Calculated properties

Q: What does r²SCAN + a Boltzmann size-effect model give for L21 Cu2HfAl ((111) single crystal, transport along [10-1], fully diffuse surface scattering (p = 0)) (remark: not checked against measurements; its bulk resistivity comes from a calculation that missed its lab check)?
A: The film resistivity ρ at t = 5 nm, T = 295 K is 27.7 uOhm cm, the film resistivity ρ at t = 10 nm, T = 295 K is 19.9 uOhm cm and the film resistivity ρ at t = 20 nm, T = 295 K is 16.1 uOhm cm.

Task: estimate the r2SCAN result for Si on Al's site next to interstitial H in α-Al2O3 (R-3c) (charge -1, C3 symmetry, local vibrational mode: the 2nd highest of 2, a bend or wag of H across its bonds to Si and Al, 2-fold degenerate).
Answer: mode kinetic energy fraction on the defect H 0.94

Task: estimate the CCSD(T)//ωB97X-D3(BJ) result for the reaction MoF5(g) + e⁻ → MoF4(g) + F⁻(g) (remark: not checked against measurements; some of this molecule's thresholds have a large triples correction).
Answer: thermodynamic energy threshold E_thr at 0 K 0.67 eV

Q: What does PBEsol give for the Al vacancy on Al-terminated D022 Al3Ti(101) (ideal cut, lowest-energy termination) (remark: the same calculation in r2SCAN missed its lab check on pure metals' adatoms)?
A: The energy barrier to migration parallel to [010] is 0.69 eV, the diffusion activation energy Q = E_f + Em along [010], stoichiometric crystal at 300 °C is 1.05 eV, the activation energy for migration across [010] is 0.72 eV and the Ea of diffusion ⊥ [010], formation energy included, stoichiometric crystal at 300 °C is 1.08 eV.

Task: estimate the r2SCAN result for an O vacancy near the interface of HfO2/SiO2 on Si(001) (0.5 Å into the amorphous SiO2 from interface 2, the first interface of SiO2 with HfO2, at a site bonded to 2 Hf + 1 Si) (remark: one site in one model; the defect moves or rebonds away from this site; a nearby site is lower; a lower state of another sort isn't counted; the same calculation in HSE06 missed its lab check).
Answer: effective electron correlation energy, U_eff, of the defect in charge state +1 -1.27 eV

Task: estimate the HSE06 on r²SCAN geometries result for an O atom (neighbours Zn at 1.90 Å (which has 4 O), Zn at 1.95 Å (4 O), Zn at 1.97 Å (4 O), Zn at 2.10 Å (4 O); 3.32 Å from the defect) at an O vacancy holding one H (charge 0; as H on metal; the missing O was bonded to 4 Zn; nearest metals Zn at 1.5 Å, Zn at 2.3 Å, Zn at 2.9 Å, Zn at 3.1 Å and Zn at 3.2 Å) in amorphous In-Ga-Zn oxide (In:Ga:Zn = 1:1:4) (remark: a learned potential made the glass; it may ionize in a larger cell; this form is never the stable one in HSE06).
Answer: s contribution to the local spin moment in the PAW sphere 0.006 electrons and p-orbital spin population in the atom's PAW sphere 0.029 electrons

Q: What does r²SCAN+rVV10 give for wurtzite AlN with Sb on 16.7% of the cation sites (stress-free, one quasi-random Al40Sb8N48 cell)?
A: The V per cation is 22.56 Å³, the c/a ratio is 1.610 and the ⟨u⟩ is 0.3762.

Q: What does optB88-vdW//rev-vdW-DF2 give for the ring-opening step cyclo[CCCHCHCH]* → CHCHCHCC* on the Si-terminated NbSi2(10-12) surface (remark: the same calculation in rev-vdW-DF2 missed its lab check; the surface itself rearranges)?
A: The activation barrier relative to the adsorbed reactant is 1.74 eV.

Task: estimate the harmonic transition-state theory on optB88-vdW//rev-vdW-DF2 result for the reaction Si(CH3)3(N(CH3)2)* → Si(CH3)2(N(CH3)2)* + CH3* on W(110) (remark: the same calculation in rev-vdW-DF2 missed its lab check on barriers).
Answer: log10 of the rate constant of the forward reaction in s⁻¹ at 200 °C 4.2, log10 of the rate constant of the forward reaction in s⁻¹ at 300 °C 5.5, log10 of the rate constant of the forward reaction in s⁻¹ at 400 °C 6.3, log10(k_rev/s⁻¹) at 300 °C, per site at unit coverages -5.3 and log10 of the reactive sticking coefficient at 300 °C -3.1

Q: What does HSE06 give for In-substituted polar orthorhombic Hf0.5Zr0.5O2 with In on 12.5% of cation sites and 3.12% of the O sites vacant to compensate it (no applied stress, one SQS realization with cell contents Hf14Zr14In4O62) (remark: not checked against measurements)?
A: The computed E_gap (counting any defect levels) is 4.79 eV.

Task: estimate the r²SCAN-D4//ωB97X-D3(BJ) result for the gas-phase dissociation TaMeCl2 → TaMeCl + Cl (remark: not checked against measurements; a ground state's spin is unsure).
Answer: ΔE_diss(0 K) 5.18 eV

Q: What does r²SCAN+rVV10 give for a free-standing (010) film of 8 cation layers cut from polar orthorhombic (Pca21) HfO2 (polar axis c, with 2 H2O taken up on each face per 26 Å² cell) (remark: not checked against measurements)?
A: The mean cation–anion bond length in cation layer 1 (numbered from the surface, average of the two faces) is 2.120 Å, the mean cation–anion bond length in cation layer 2 (numbered from the surface, average of the two faces) is 2.132 Å, the mean cation–anion bond length in cation layer 3 (numbered from the surface, average of the two faces) is 2.132 Å and the mean cation–anion bond length in cation layer 4 (numbered from the surface, average of the two faces) is 2.131 Å.

Task: estimate the r²SCAN + T-matrix and Boltzmann transport result for bismuth at a substitutional site in cubic diamond (carbon) ([defect] = 1×10²⁰ cm⁻³, q = +1, ignoring scattering from mobile carriers) (remark: this method missed its lab check on dopants that give free carriers).
Answer: relative reduction in κph (300 K) 83 % and defect contribution to the thermal resistivity at 300 K 2.1 m K/kW

Q: What does PBE0-D3(BJ)//ωB97X-D3(BJ) give for the gas-phase dissociative ionization e⁻ + ZnH(iPr) → ZnH⁺ + iPr + 2 e⁻ (remark: not checked against measurements)?
A: The thermodynamic energy threshold E_thr at 0 K is 10.41 eV.

Q: What does rev-vdW-DF2//r²SCAN+rVV10 give for the reaction C5H14NSi* + H2 → SiMe3(NMe2) + H* at a full inhibitor layer of (dimethylamino)trimethylsilane (bound by SiMe3(NMe2) → SiC5H14N* + ½ H2; 1.9 per nm²) on clean (0001) surface of ruthenium (A = 1.57 nm² per cell) (remark: r2SCAN+rVV10 missed its lab check on layers' densities and losses; a barrierless path may exist)?
A: The ETS − E(separated reactants) is 0.01 eV and the largest barrier from a minimum on the path itself is 0.95 eV.

Task: estimate the ωB97M-V//ωB97X-D3(BJ) result for the gas-phase dissociation Si(NMe2)2(OH)⁺ → Si(NMe2)2 + OH⁺ (remark: not checked against measurements).
Answer: reaction energy for dissociation at 0 K 11.01 eV

Task: estimate the r²SCAN-D4//ωB97X-D3(BJ) result for gaseous ICl2 (name: iodine dichloride) (remark: not checked against measurements).
Answer: vertical ionization energy 9.87 eV, adiabatic ionization potential 9.18 eV, EA_v 3.38 eV, EA (adiabatic) 4.29 eV and anion vertical electron detachment energy (VEDE) 4.22 eV

Task: estimate the LDA result for wurtzite AlN with La on 16.7% of the cation sites ((0001) film at +2% biaxial strain, one quasi-random Al40La8N48 cell, single domain) (remark: the same calculation in r2SCAN+rVV10 missed its lab check).
Answer: d33,f along the film normal 6.48 pm/V

Task: estimate the LAK on r²SCAN geometries result for an O atom (of a hydroxyl; neighbours Zn at 2.11 Å (which has 4 O), In at 2.26 Å (6 O), In at 2.28 Å (5 O); H at 0.977 Å; 0.98 Å from the defect) at interstitial H (charge +1; as a hydroxyl; nearest metals In at 2.6 Å, In at 2.7 Å, Zn at 2.9 Å, In at 2.9 Å and In at 3.1 Å) in amorphous InGaZnO_x (In/Ga/Zn molar ratio 3/1/1) (remark: such values missed their lab check; a learned potential made the glass).
Answer: ¹⁷O quadrupole coupling C_Q (eQV_zz/h) -5.81 MHz and asymmetry parameter η of the electric field gradient tensor 0.66

Task: estimate the r²SCAN-D4//ωB97X-D3(BJ) result for the gas-phase dissociative electron attachment e⁻ + Ge(iPr)Cl3 → GeCl3⁻ + iPr (remark: not checked against measurements).
Answer: thermodynamic energy threshold E_thr at 0 K -0.89 eV

Task: estimate the PBEsol + transition-state theory with r²SCAN vibrations result for Pd on Si's site paired with one Si vacancy in Pd2Si (P-62m) (remark: the same calculation in r2SCAN missed its lab check on diffusion in compounds; the vibrations may not be converged with the k-points; may not be converged with the cell's size; the crystal distorts easily, so it may depend on the cell; may be far off, as the crystal is nearly unstable).
Answer: base-10 logarithm of the c-axis defect diffusivity in cm²/s at 300 °C -5.6

Q: What does TASK give for O-deficient site (V_O) with 2 F added, close to the a-SiO2/a-InGaZnO4 interface (distance from interface 1 into the amorphous SiO2: 0.3 Å) (remark: one site in one model; shallow levels aren't counted)?
A: The equilibrium charge state over the entire bandgap of amorphous InGaZnO4 is 0.00 e.

Q: What does RPBE-D3//r²SCAN+rVV10 give for NH2 adsorbed on Si(100)-(2×1), with one NH2 and one H on each dimer, and every NH2 on the same side of the row (coverage 0.85 per nm², reacted: its N on 2 Si, inserted into a surface bond, and in the surface 1 Si-Si bond opened) (remark: not checked against measurements; electrons probably enter the slab's conduction band, so it's sensitive to the cell and method; other products may be lower)?
A: The reactive adsorption energy relative to the gas-phase molecule (negative = exothermic) is -2.15 eV.

Q: What does B2GP-PLYP-D3(BJ)//ωB97X-D3(BJ) give for the gas-phase ion-pair formation e⁻ + AgCl(PH3) → Ag(PH3)⁺ + Cl⁻ + e⁻ (remark: not checked against measurements)?
A: The thermodynamic energy threshold E_thr at 0 K is 6.58 eV.

Task: estimate the transition-state theory with Eckart tunneling on ωB97M-V//ωB97X-D3(BJ) result for TaCl5 + Si2Cl6 → Ta(SiCl3)Cl4 + SiCl4 (silylation, gas phase) (remark: not checked against measurements; a far lower saddle may exist).
Answer: common logarithm of the limiting high-pressure reaction probability per collision at 100 °C -30.5, common logarithm of the limiting high-pressure reaction probability per collision at 200 °C -25.3, common logarithm of the limiting high-pressure reaction probability per collision at 300 °C -22.0 and common logarithm of the limiting high-pressure reaction probability per collision at 400 °C -19.6

Task: estimate the r²SCAN+rVV10 result for SF6 adsorbed on chlorinated rutile TiO2(110), with 2.6 terminal Cl and 2.6 bridging Cl per nm² (coverage 0.87 per nm², intact).
Answer: shortest bond length between an F atom of the adsorbate and an Ti atom of the surface 2.60 Å and largest change in sulfur-fluorine bond length on adsorption 0.039 Å

Task: estimate the ωB97M-V//ωB97X-D3(BJ) result for gaseous SeO2Br (name: bromodioxoselenium) (remark: not checked against measurements).
Answer: adiabatic IP (cation undergoes rearrangement) 8.93 eV, EA_v 3.99 eV, EA (adiabatic) 4.50 eV and anion vertical electron detachment energy (VEDE) 4.70 eV

Q: What does r2SCAN give for nickel replacing gallium in beta-gallia (No. 12) (energetically preferred configuration in each charge state) (remark: the supercell may bias an open shell's anisotropy; not checked against measurements)?
A: The lowest principal value of the force dipole tensor at defect charge q = 0 (positive when it dilates the crystal) is -4.5 eV, the intermediate eigenvalue of the elastic dipole tensor in charge state 0 (positive for lattice expansion) is -2.7 eV and the maximum eigenvalue of the elastic dipole tensor Pij for q = 0 (positive = expansive) is 0.5 eV.

Task: estimate the ωB97M-V//ωB97X-D3(BJ) result for the gas-phase dissociation AlHBr2⁻ → AlHBr + Br⁻ (remark: not checked against measurements).
Answer: reaction energy for dissociation at 0 K 2.08 eV

Task: estimate the RPBE//rev-vdW-DF2 result for RhCl(CO)2* dissociation to Rh(CO)2* + Cl* on Cl/Rh(111) with an initial coverage of 6.0 Cl atoms/nm² (in-plane cell area 1.01 nm²) (remark: an adsorbed state may be short-lived; no saddle, and the path may rise further).
Answer: peak energy of the proposed reaction pathway with respect to the adsorbed reactant 2.06 eV

Task: estimate the optB88-vdW//rev-vdW-DF2 result for the Si3H8 adsorbate on the Si termination of hexagonal MoSi2(10-11) (remark: the same calculation in rev-vdW-DF2 missed its lab check on binding energies).
Answer: adsorption free energy in the harmonic approximation at 200 °C and 10 Pa 0.58 eV, adsorption free energy in the harmonic approximation at 300 °C and 10 Pa 0.82 eV and adsorption free energy in the harmonic approximation at 400 °C and 10 Pa 1.06 eV

Task: estimate the LC-ωPBE-D3(BJ)/SMD//B3LYP-D4 result for the aqueous cleavage of the Si-O bond of SiF3-OSiF3 (a cluster model of SiO2) by acid hydrolysis with H3O⁺ (3 further explicit waters, etchant at 1 mol/L, associative path) (remark: this method missed its lab check; the change with temperature is unreliable; probably too high, as the hydronium must stay beside the bond).
Answer: lg(k/s⁻¹) per bond from Eyring theory at 80 °C and c(etchant) = 1 mol/L 0.9 and lg(k/s⁻¹) per bond from Eyring theory at 160 °C and c(etchant) = 1 mol/L 1.2